Computed values

Compound	Symmetry	System	Method	Remark	Result
Co4 Pt1	I4/m	-	WC	-	magnetic moment per atom 1.41 Bohr magnetons per atom
ordered ZrSi0.75Ge0.25Te0.5Se0.5	Fmm2	-	SCAN	doubtful: it includes the strain energy of another functional's geometry	formation energy from the elements -1.00 eV atom⁻¹
Ca1 Cd3 Te5 Zn1	R3m	-	DFT-LDA	-	calculated smallest direct gap 0.682 eV
Ag3 Al3 Pd1	I4mm	-	PET-OMAD-S (machine-learned potential)	-	maximum zone-centre vibrational frequency of the computational cell 313.2 cm⁻¹
β-tellurium(VI) oxide	-	at 4 GPa	DFT (r2SCAN)	-	modulus of rigidity (Hill average) 122.6 GPa; Young's modulus (Voigt–Reuss–Hill average) 282.1 GPa; elastic stiffness constant C11 258.5 GPa; elastic stiffness constant C12 -4.10 GPa; elastic stiffness constant C13 111.9 GPa; elastic stiffness constant C33 332.2 GPa
O1 S5 Sn4	Cm	-	r²SCAN+rVV10	-	formation energy from the elements -0.65 eV atom⁻¹
BaSr3Mg2As4	Cm	-	DFT (r2SCAN)	-	a-axis length 16.71 Å; lattice parameter b 4.467 Å; lattice constant c 8.010 Å; ρ_calc 4.157 g cm⁻³; average nearest-neighbor distance 2.869 Å; conventional unit-cell parameter β 90.72 deg
Pt1 Se8 Zr3	P-3m1	at 1.5 GPa	DFT-LDA	-	mean density of states in a window of roughly ±0.4 eV centred on EF 0.196 states/eV per atom